Computed values

DFT (PBEsol) predicts that Cr1 Fe1 Ru2 Ta2 (C2/m, monoclinic) (+1.5% strain applied along the [100] axis) has a density of states within about 0.2 eV of the Fermi energy of 1.054 states/eV per atom, an electron spin polarization in an energy window around EF of -12.76 %, a largest single-site spin moment (m_max) of 1.332 Bohr magnetons, a strain energy per atom of 3.071 meV per atom and a uniaxial normal stress (compression negative) of 4.558 GPa.

DFT (PBEsol) gives Co2 Ge2 U1 (I4/mmm, tetragonal) (under biaxial strain of +2.4% in the (001) plane) (remark: doubtful) a density of states within about 0.2 eV of the Fermi energy of 1.670 states/eV per atom, an electron spin polarization in an energy window around EF of 66.49 %, a largest single-site spin moment (m_max) of 1.535 Bohr magnetons and a strain energy per atom of 8.563 meV per atom.

DFT (PBEsol) predicts that lanthanum monobismuthide (P4/mmm, tetragonal) (pressure: 4.5 GPa) has a density of states within about 0.2 eV of the Fermi energy of 0.476 states/eV per atom.

HSE03 gives Mo1 Si2 Zr2 (C2/m, monoclinic) a density of states within about 0.2 eV of the Fermi energy of 0.418 states/eV per atom.

HSE06 hybrid DFT gives C2 Sn2 Ti1 Zr3 (P3m1, trigonal) (under uniaxial strain of +3.6% in the [11-20] direction, other dimensions fixed) a density of states within about 0.2 eV of the Fermi energy of 0.330 states/eV per atom, a strain energy per atom of 17.61 meV per atom and a uniaxial normal stress (compression negative) of 8.865 GPa.

TM predicts that Ag2 Al2 Ca1 Mg1 (P-3m1, trigonal) has a density of states within about 0.2 eV of the Fermi energy of 0.419 states/eV per atom.

r2SCAN meta-GGA predicts that Cu3 Ni4 Zn1 (I4/mmm, tetragonal) (under biaxial strain of -1.6% in the (100) plane) (remark: doubtful: the average over energy may be far from the value at the Fermi level itself, and can even change the other way) has a density of states within about 0.2 eV of the Fermi energy of 1.111 states/eV per atom.

LDA (VWN) predicts that As1 Hf1 P1 Ti1 (P6_3mc, hexagonal) has a density of states within about 0.2 eV of the Fermi energy of 0.313 states/eV per atom.

AM05 gives Au1 Ni1 Sn6 (R-3, rhombohedral) a density of states within about 0.2 eV of the Fermi energy of 0.438 states/eV per atom.

rMS-RPBEl gives Ir3 Rh1 (I4/mmm, tetragonal) a density of states within about 0.2 eV of the Fermi energy of 0.953 states/eV per atom and an average Fermi velocity of 5.729 10⁵ m/s.

DFT (PBEsol) predicts that Cu1 Ir1 Ni5 Pd1 (Immm, orthorhombic) has a density of states within about 0.2 eV of the Fermi energy of 1.494 states/eV per atom, an electron spin polarization in an energy window around EF of -35.49 % and a largest single-site spin moment (m_max) of 0.424 Bohr magnetons.

DFT (PBEsol) predicts that V4 W1 (R-3m, rhombohedral) has a density of states within about 0.2 eV of the Fermi energy of 1.394 states/eV per atom.

HSE06 hybrid DFT predicts that Ag2 Au4 Li3 (C2/m, monoclinic) (fixed Au4Cu2Li3 cell) has a density of states within about 0.2 eV of the Fermi energy of 0.208 states/eV per atom.

mBEEF gives barium vanadium trisulfide (Pm-3m, cubic) a density of states within about 0.2 eV of the Fermi energy of 0.806 states/eV per atom and an electron spin polarization in an energy window around EF of 93.29 %.

HSE06 hybrid DFT predicts that In2 N1 Ti6 (P-3m1, trigonal) (pressure: 1.5 GPa) has a density of states within about 0.2 eV of the Fermi energy of 0.811 states/eV per atom.

DFT-LDA gives Ti3AuIn2 (P4/mmm) (+1.5% biaxial strain in the (001) plane) a density of states within about 0.2 eV of the Fermi energy of 0.939 states/eV per atom.

r2SCAN meta-GGA predicts that HfPdAs (P-62m) has a density of states within about 0.2 eV of the Fermi energy of 0.577 states/eV per atom.

SCAN predicts that Ba1 Mg2 Si2 Sr1 (P4mm, tetragonal) (under uniaxial strain of -3.6% in the [100] direction, other dimensions fixed) has a density of states within about 0.2 eV of the Fermi energy of 0.070 states/eV per atom.

LDA+SOC gives BaAgAl2 (R-3m) (on the lattice of BaAgZn2) a density of states within about 0.2 eV of the Fermi energy of 0.830 states/eV per atom and an average Fermi velocity of 3.518 10⁵ m/s.

DFT (PBEsol) predicts that Ga1 Ru4 Sc2 Sn1 (P4/mmm, tetragonal) has a density of states within about 0.2 eV of the Fermi energy of 1.109 states/eV per atom.

DFT (PBEsol) predicts that Ge1 Pt2 Si1 (P4/nmm, tetragonal) (fixed Ni2GeSi cell) has a density of states within about 0.2 eV of the Fermi energy of 0.104 states/eV per atom.

MS-B86bl predicts that Ba2Pd6GaAs (R-3m) has a density of states within about 0.2 eV of the Fermi energy of 0.320 states/eV per atom.

DFT (PBEsol) predicts that Co3CuMg2 (P3m1) (at 4.5 GPa) has a density of states within about 0.2 eV of the Fermi energy of 0.874 states/eV per atom, an electron spin polarization in an energy window around EF of -57.97 % and a largest single-site spin moment (m_max) of 1.532 Bohr magnetons.

r2SCAN+D3(BJ)-ATM gives Al1 Ta5 W4 (P4/mmm, tetragonal) a density of states within about 0.2 eV of the Fermi energy of 0.483 states/eV per atom.

N12 predicts that Hf2 Ni3 Si4 (P-3m1, trigonal) has a density of states within about 0.2 eV of the Fermi energy of 0.357 states/eV per atom.

DFT-LDA predicts that Co2Ni2Cu3 (Imm2) has a density of states within about 0.2 eV of the Fermi energy of 1.147 states/eV per atom, an electron spin polarization in an energy window around EF of -68.01 % and a largest single-site spin moment (m_max) of 1.533 Bohr magnetons.

vdW-DF-C09 predicts that Cu3 In3 Pd2 (P-62m, hexagonal) has a density of states within about 0.2 eV of the Fermi energy of 0.227 states/eV per atom.

r2SCAN meta-GGA gives NbP2 (P6/mmm) a density of states within about 0.2 eV of the Fermi energy of 0.658 states/eV per atom and an average Fermi velocity of 6.481 10⁵ m/s.

DFT-LDA predicts that Ba2 Bi1 Pd4 Sn3 (P-4m2, tetragonal) has a density of states within about 0.2 eV of the Fermi energy of 0.563 states/eV per atom.

r2SCAN+SOC predicts that LaC2 (C2/m) (on the lattice of YC2) has a density of states within about 0.2 eV of the Fermi energy of 0.151 states/eV per atom.

r2SCAN meta-GGA gives tungsten monocarbide (Fm-3m, cubic) a density of states within about 0.2 eV of the Fermi energy of 0.513 states/eV per atom.

TPSS predicts that Au1 Ba1 Ga1 Pd1 (R3m, rhombohedral) has a density of states within about 0.2 eV of the Fermi energy of 0.537 states/eV per atom and an average Fermi velocity of 5.915 10⁵ m/s.